trigonal yttrium scandium neptunium oxide YScNpO6 (space group P-31c, trigonal) by r²SCAN -> spontaneous magnetization 0.094 T
orthorhombic magnesium copper arsenide MgCuAs2 (space group Fmmm, orthorhombic) by r²SCAN -> Fermi-level DOS projected onto Cu 3d orbitals (per eV per Cu atom) 0.21, Fermi-level DOS projected onto As 4s orbitals (per eV per As atom) 0.021, Fermi-level DOS projected onto As 4p orbitals (per eV per As atom) 0.56
orthorhombic Sc-Mg-Ga compound ScMg5Ga6 (space group Immm, orthorhombic) by r²SCAN -> bulk modulus 60 GPa
trigonal rubidium manganese plutonium bromide RbMn2PuBr8 (space group P-3, trigonal) by r²SCAN+U -> zz component of the Rb electric-field-gradient tensor in its principal axis system 1.65 ×10²¹ V/m², Rb-site field-gradient asymmetry parameter 0.01, absolute value of eQV_zz/h at the rubidium nucleus 5.31 MHz, highest Rb NQR frequency 2.66 MHz, zz component of the Mn electric-field-gradient tensor in its principal axis system -3.47 ×10²¹ V/m², Mn-site field-gradient asymmetry parameter 0.03